First-principles data

crystal & symmetry & case & experimental value & method & remark & electron affinity χ [eV] \\
\hline
hexagonal boron nitride & P-6m2, no. 187 & freestanding sheet, 2-layer slab & BN (cubic, F-43m): electron affinity = -0.3 eV & LDA & doubtful & 1.86 \\
Sb2Se2Te & R-3m & sheet, 3 layers & - & PBEsol+D3 & - & 4.71 \\
chalcopyrite copper indium diselenide(110) surface & I-42d, no. 122 & 6.1 Å thick & CuInSe2 (I-42d): electron affinity = 4.58 eV & PBEsol & - & 4.54 \\
wurtzite HgS & P63mc & (10-10) surface, 14.7 Å film & - & PBE+rVV10L & - & 5.30 \\
hexagonal ordered CaCl$_{1.5}$Br$_{0.5}$(11-20) surface & P-6m2, no. 187 & 11.8 Å thick & - & PBEsol & - & 2.12 \\
CuI & P3m1 & sheet, 4 layers & CuI (F-43m): electron affinity = 2.1 eV & PBEsol+D3(BJ) & doubtful & 2.69 \\
MoS$_{5}$SeW$_{2}$ & - & Bi on the S site (site 4 of 5) in a sheet, 1-in-15 replacement & - & PBEsol & doubtful & 5.54 \\
rhombohedral As$_{2}$Ga$_{4}$InP$_{3}$(11-20) surface & R3m, no. 160 & 7.9 Å thick & - & PBEsol & - & 4.10 \\
monoclinic cadmium metavanadate(010) surface & C2/m, no. 12 & 5.4 Å thick & - & HSE06 & - & 4.50 \\
zinc-blende AlAs & F-43m & (110) surface, 8.0 Å film & AlAs (zincblende, F-43m): electron affinity = 3.5 eV (298 K) & r2SCAN & - & 4.14 \\
La2YScO6 & Cm & (010) surface, 5.6 Å film & - & HSE06 & - & 1.05 \\
ZnSiO3 & C2/m & (100) surface, 10.0 Å film & - & revPBE & - & 4.54 \\
trigonal indium aluminum arsenide (InAl$_{2}$As$_{3}$) & P3m1, no. 156 & (11-20) face, 8.2 Å thick & - & PBE & - & 4.07 \\
beta-N$_{2}$SZr$_{2}$(11-20) surface & - & 7.1 Å thick & - & r2SCAN & - & 3.86 \\
monoclinic Bi$_{2}$S$_{6}$SbY & Cm, no. 8 & freestanding sheet, layer count 1 & - & r2SCAN+rVV10 & doubtful & 4.78 \\
trigonal ordered PbS$_{0.5}$Se$_{0.5}$(11-20) surface & P3m1, no. 156 & 8.4 Å thick & - & PBEsol & - & 3.71 \\